1. RbK3Sb2O5 (Cm): r2SCAN average QTAIM charge of Rb 0.83 e, average QTAIM charge of K 0.84 e, average QTAIM charge of Sb 1.68 e, average QTAIM charge of O -1.34 e
2. Ba2CoBr6 (P21/c): r2SCAN+U+rVV10 shifted to the HSE06 gap refractive index for 589 nm light polarised at an angle of 13° to the a-axis 1.92, index of refraction for b-polarized light (589 nm) 1.93, refractive index at 589 nm at 46° to the c axis 1.94
3. ScNb3Sn2C2 (P3m1): r2SCAN calculated energy band gap 0.00 eV
4. CaMgRh4 (F-43m): r2SCAN average QTAIM charge of Ca 1.34 e, average QTAIM charge of Mg 1.60 e, average QTAIM charge of Rh -0.74 e
5. Tl2PbNpCl8 (P2/m): r2SCAN+U thallium electric field gradient (V_zz) 13.4 ×10²¹ V/m², electric field gradient asymmetry η at the thallium nucleus 0.01, lead electric field gradient (V_zz) -27.2 ×10²¹ V/m², electric field gradient asymmetry η at the lead nucleus 0.51
6. C14H15NO5 (P1): r2SCAN+rVV10 occupation n_2p per C atom 2.7, DOS-weighted average of E − E_VBM over occupied C 2p states -5.29 eV, occupation n_1s per H atom 0.6, DOS-weighted average of E − E_VBM over occupied H 1s states -5.82 eV, occupation n_2p per O atom 4.6, DOS-weighted average of E − E_VBM over occupied O 2p states -4.01 eV
7. CaSnSe2F (P4/nmm): HSE06 calculated band gap with SOC 0.00 eV
8. Y2Cu2O2TeSe (P4mm): r2SCAN ratio of bulk to shear moduli (K/G) 2.43, longitudinal wave speed c_L 4.55 km/s, speed of sound (transverse waves) 2.35 km/s, mean acoustic wave velocity 2.63 km/s, Debye temperature θ_D 302 K, theoretical minimum κ_L 0.76 W/m·K
9. BaPtSb2 (Cmcm): r2SCAN+rVV10 average interband dielectric loss factor ε″ over the 800–2500 nm band 25
10. V3Mo2B6 (Cmmm): r2SCAN interband part of Im ε(ω) at a photon energy of 3 eV 15, interband part of Im ε(ω) at a photon energy of 5 eV 13
11. NaTlRhF6 (P42nm): HSE06 calculated energy band gap 0.00 eV
12. Y3Mg2Au3Zn (Amm2): r2SCAN hyperbolic bandwidth 0.00 eV, average interband dielectric loss factor ε″ over the 800–2500 nm band 35
13. Sr2Pd3PtSn4 (P-4m2): r2SCAN mean Bader atomic volume of strontium 19.5 Å³, mean Bader atomic volume of palladium 24.1 Å³, mean Bader atomic volume of platinum 26.5 Å³, mean Bader atomic volume of tin 23.6 Å³
14. Y2AgSi (Amm2): r2SCAN stiffness coefficient c11 131 GPa, stiffness coefficient c12 60.3 GPa, stiffness coefficient c13 52.8 GPa, stiffness coefficient c22 116 GPa, stiffness coefficient c23 43.1 GPa, stiffness coefficient c33 140 GPa
15. MgAg5 (P-62m): r2SCAN plasma frequency 8.05 eV, square root of the mean-square Fermi velocity 12.5 ×10⁵ m/s, product of resistivity and mean free path 9.90 ×10⁻¹⁶ Ω m², ω_p,min 7.87 eV, highest plasma frequency ω_p in any direction 8.38 eV, ρ_0λ along the best axis 9.47 ×10⁻¹⁶ Ω m²
16. ScGeSi (Cmcm): r2SCAN incompressibility 90 GPa
17. K6Na3GaSb4 (P63/mmc): r2SCAN+rVV10 mean Bader atomic volume of potassium 24.2 Å³, mean Bader atomic volume of sodium 11.9 Å³, mean Bader atomic volume of gallium 25.0 Å³, mean Bader atomic volume of antimony 63.8 Å³
18. Rb6Si2O7 (P2_1/c): r2SCAN G-modulus 20.1 GPa, elastic modulus 51.9 GPa, Poisson's ratio ν 0.29, density ρ 3.95 g/cc, bulk modulus (K) 41.6 GPa, universal anisotropy index (5G_V/G_R + K_V/K_R − 6) 0.16
19. RbNa8Ga3P6 (Pnma): r2SCAN energy separation ΔE to the next valence band 0.00 eV
20. Rb6InP3S14 (C2/c): r2SCAN+rVV10 ratio of bulk to shear moduli (K/G) 1.90, longitudinal wave speed c_L 3.30 km/s, speed of sound (transverse waves) 1.84 km/s, mean acoustic wave velocity 2.04 km/s, Debye temperature θ_D 201 K, theoretical minimum κ_L 0.42 W/m·K
21. Sr2HgSb2 (Cmc2_1): r2SCAN+rVV10 minimum mercury–antimony bond distance d_min 2.87 Å, minimum strontium–antimony bond distance d_min 3.25 Å
22. C14H11NO2 (P-1): r2SCAN + spin-orbit coupling spin splitting of the valence band 0.00 meV, spin-splitting parameter α of the valence band 0.00 eV Å, conduction-band spin splitting 0.00 meV, CB spin-splitting coefficient α 0.00 eV Å
23. RhCu6Au (P4/mmm): r2SCAN incompressibility 174 GPa
24. Sc3Ni (Immm): r2SCAN occupation n_3d per Sc atom 1.9, centre of gravity of the occupied Sc 3d states with respect to the Fermi energy -1.30 eV, occupation n_3d per Ni atom 8.9, centre of gravity of the occupied Ni 3d states with respect to the Fermi energy -2.22 eV